DFT results

1. YCo$_{2}$GeC (space group Cmcm, no. 63): DFT-r2SCAN logarithmic derivative of the magnetic moment with respect to volume 9.68, bulk modulus B 152 GPa
2. Y$_{6}$PdZn$_{5}$ (space group Immm, no. 71): DFT-r2SCAN CIE L* 74, colour parameter a* 1, b* 2, chroma in the CIE L*a*b* colour space 2
3. Ca$_{6}$MnO$_{8}$ (space group Fm$\bar{3}$m, no. 225): r²SCAN+U electron DOS effective mass 1.6 m_e, conduction band effective density of states N$_{c}$ at 300 K 5e+19 cm⁻³, energy difference from the first conduction band to the next with the same spin 0.24 eV, hole eff. mass 2.7 m_e, m*$_{DOS}$,h 2.9 m_e, 300 K effective density of valence-band states N$_{V}$ 1.3e+20 cm⁻³
4. Li(O2)4 (space group R-3m): DFT-r2SCAN E$_{form}$ -0.3 eV per atom
5. Zr2Fe2Co2GaAl (space group P-4m2): DFT-r2SCAN E$_{form}$ -0.3 eV per atom
6. Zr$_{3}$Pd$_{3}$Zn$_{2}$Al (space group Amm2, no. 38): DFT-r2SCAN (remark: metallic, and in good metals electrons carry most of the heat) bulk-to-shear modulus ratio 3.17, longitudinal sound velocity 5.03 km s⁻¹, transverse speed of sound 2.37 km s⁻¹, mean sound velocity v$_{m}$ 2.67 km s⁻¹, θ$_{Debye}$ 306 K, lower limit of lattice thermal conductivity 0.81 W m⁻¹ K⁻¹
7. C$_{8}$H$_{14}$CuN$_{4}$O$_{6}$ (space group P2$_{1}$, no. 4): r²SCAN+rVV10 average Bader volume of Cu 10.1 Å³, average Bader volume of C 6.2 Å³, average Bader volume of O 16.0 Å³, average Bader volume of N 14.5 Å³, average Bader volume of H 4.2 Å³
8. NaZn$_{2}$AlSe$_{4}$ (space group I$\bar{4}$2m, no. 121): r²SCAN+rVV10 electron DOS effective mass 0.18 m_e, conduction band effective density of states N$_{c}$ at 300 K 1.9e+18 cm⁻³, CB1–CB2 separation 1.14 eV, hole eff. mass 0.96 m_e, m*$_{DOS}$,h 1.1 m_e, 300 K effective density of valence-band states N$_{V}$ 2.9e+19 cm⁻³
9. Li$_{2}$Mg$_{2}$NiIrSn$_{2}$ (space group P$\bar{4}$m2, no. 115): DFT-r2SCAN unscreened plasma energy of the conduction electrons 5.57 eV, minimum unscreened ħω_p over polarizations 5.01 eV, first (lowest) plasmon energy 15.92 eV, localised surface plasmon Q factor (−ε$_{1}$/ε$_{2}$) for 633 nm light 0.18, solar absorptance of an opaque sample 39 %, visible transmittance T$_{vis}$ at a film thickness of 10 nm 47 %
10. Y$_{3}$GaSi$_{3}$ (space group Imm2, no. 44): DFT-r2SCAN n(Si 3p) per atom summed over filled states 2.9, mean energy of the filled silicon 3p states measured from the Fermi level -3.33 eV
11. Bi$_{2}$ScGaO$_{6}$ (space group P2$_{1}$/c, no. 14): DFT-r2SCAN electron band mass 0.75 m_e
12. K$_{2}$S$_{2}$O$_{5}$ (space group P2$_{1}$/m, no. 11): DFT-r2SCAN effective mass of electrons at an angle of 10° to the normal of the (100) plane 1.8 m_e, conduction-band effective mass along b 2.8 m_e, electron effective mass in a direction tilted 10 degrees from the c axis 4.7 m_e
13. Pd6Cu5S (space group Immm): DFT-r2SCAN N(E$_{F}$) 0.35 per eV per atom
14. Rb2LiRuF6 (space group Fm-3m): DFT-r2SCAN total magnetic moment per atom 0.0 μB/atom
15. Co3Ga (space group I4/mmm): DFT-r2SCAN E$_{form}$ 0.0 eV per atom
16. TiPd$_{8}$Al$_{2}$ (space group Immm, no. 71): DFT-r2SCAN average interband dielectric loss factor ε″ over the 800–2500 nm band 35
17. Fe$_{2}$Sc$_{3}$B$_{2}$N$_{3}$ (space group I4/mmm, no. 139): DFT-r2SCAN Re ε$_{r}$ at 633 nm wavelength 12, imaginary part of the dielectric function at 633 nm 9.5
18. Sr$_{3}$OS$_{2}$ (space group P$\bar{3}$m1, no. 164): DFT-r2SCAN n(O 2p) per atom summed over filled states 5.4, occupied O 2p band centre relative to the VBM -1.21 eV, n(S 3p) per atom summed over filled states 5.4, occupied S 3p band centre relative to the VBM -1.17 eV
19. Co2GeO3 (space group P-1): r²SCAN+U shear modulus of elasticity 36.1 GPa, modulus of elasticity 92.9 GPa, Poisson ratio 0.29, D$_{calc}$ 5.29 g/cm^3, bulk modulus B 64.7 GPa, universal anisotropy index A^U 1.1
20. K$_{2}$PtIn$_{2}$O$_{6}$ (space group C2/m, no. 12): r²SCAN shifted to the HSE06 gap photon energy hν at the 1 per micron onset of direct absorption 4.20 eV, theoretical excess of the optical onset over the energy gap 0.42 eV, photon energy hν at the 10 per micron onset of direct absorption 4.42 eV, direct contribution to the absorption coefficient at 589 nm 0.00 per μm, maximum theoretical PV efficiency for a 0.5-micrometer-thick absorber (direct absorption only) 0.0 %
21. CeZr$_{2}$N$_{4}$ (space group R$\bar{3}$m, no. 166): r²SCAN with spin–orbit coupling valence-band spin splitting 0.00 meV, valence-band spin-splitting coefficient α 0.00 eV Å, energy separation of the spin-split conduction bands 0.00 meV, conduction-band spin-splitting coefficient α 0.00 eV Å
22. Na$_{3}$Mg$_{2}$PaTe$_{6}$ (space group C2/m, no. 12): r²SCAN+rVV10 n(Pa 6d) per atom summed over filled states 2.8, n(Pa 5f) per atom summed over filled states 1.7, occupied Pa 5f band centre relative to the VBM -0.76 eV, n(Te 5s) per atom summed over filled states 1.8, occupied Te 5s band centre relative to the VBM -9.99 eV, n(Te 5p) per atom summed over filled states 4.9
23. RbBiMnI$_{6}$ (space group P312, no. 149): r²SCAN+U+rVV10 volume per atom 44 Å^3/atom
24. Ta2Mo9 (space group C2/m): DFT-r2SCAN volume per atom 16 Å^3/atom